Calculated properties

| Formula | Space group | Theory | Result |
|---|---|---|---|
| Zn3Ag2Sc3 | P-62m, #189 | r²SCAN | average Bader volume of Sc 12.2 Å^3; average Bader volume of Ag 25.0 Å^3; average Bader volume of Zn 21.7 Å^3 |
| Ca10Si3O24S3F2 | P-6, #174 | r²SCAN | average Bader volume of Ca 11.9 Å^3; average Bader volume of Si 2.8 Å^3; average Bader volume of S 3.4 Å^3; average Bader volume of O 14.9 Å^3; average Bader volume of F 17.3 Å^3 |
| InCu2Te3 | Imm2, #44 | r²SCAN+rVV10 | average Bader volume of Cu 16.6 Å^3; average Bader volume of In 24.2 Å^3; average Bader volume of Te 36.5 Å^3 |
| V2LiRbO6 | C2/c, #15 | r²SCAN | average Bader volume of Rb 25.8 Å^3; average Bader volume of Li 3.2 Å^3; average Bader volume of V 7.8 Å^3; average Bader volume of O 18.4 Å^3 |
| Zn6ScCa5 | Cmmm, #65 | r²SCAN | average Bader volume of Ca 15.2 Å^3; average Bader volume of Sc 13.7 Å^3; average Bader volume of Zn 31.4 Å^3 |
| C9H18B10 | P-1, #2 | r²SCAN+rVV10 | average Bader volume of C 11.1 Å^3; average Bader volume of H 9.0 Å^3; average Bader volume of B 5.6 Å^3 |
| ScPSe3S | P-1, #2 | r²SCAN+rVV10 | average Bader volume of Sc 11.0 Å^3; average Bader volume of P 13.4 Å^3; average Bader volume of Se 31.0 Å^3; average Bader volume of S 27.2 Å^3 |
| Lu5Ge3 | P63/mcm, #193 | r²SCAN | average Bader volume of Lu 18.0 Å^3; average Bader volume of Ge 30.8 Å^3 |
| Al3ZnZr12 | P4/mmm, #123 | r²SCAN | average Bader volume of Zr 19.8 Å^3; average Bader volume of Zn 23.0 Å^3; average Bader volume of Al 24.3 Å^3 |
| MnCu2BaBr8 | C2/m, #12 | r²SCAN+U+rVV10 | average Bader volume of Ba 28.8 Å^3; average Bader volume of Cu 14.5 Å^3; average Bader volume of Mn 11.8 Å^3; average Bader volume of Br 35.7 Å^3 |
| Rb3K5Cl8 | R-3m | r²SCAN+rVV10 | average Bader volume of Rb 28.2 Å^3; average Bader volume of K 21.7 Å^3; average Bader volume of Cl 39.6 Å^3 |
| ScRuZn | Imma | r²SCAN | average Bader volume of Sc 11.5 Å^3; average Bader volume of Ru 21.8 Å^3; average Bader volume of Zn 15.1 Å^3 |
| Ag2PtBr6 | R-3 | r²SCAN+rVV10 | average Bader volume of Ag 20.7 Å^3; average Bader volume of Pt 16.1 Å^3; average Bader volume of Br 29.5 Å^3 |
| Zn2Pt5Hf | I4/mmm, #139 | r²SCAN | average Bader volume of Hf 11.4 Å^3; average Bader volume of Pt 17.9 Å^3; average Bader volume of Zn 10.2 Å^3 |
| Al3Pt4Zr2 | Cmce, #64 | r²SCAN | average Bader volume of Zr 13.9 Å^3; average Bader volume of Pt 26.2 Å^3; average Bader volume of Al 5.7 Å^3 |
| Rh2NiNa2Se6 | C2/m, #12 | r²SCAN | average Bader volume of Na 10.0 Å^3; average Bader volume of Ni 10.6 Å^3; average Bader volume of Rh 15.6 Å^3; average Bader volume of Se 29.1 Å^3 |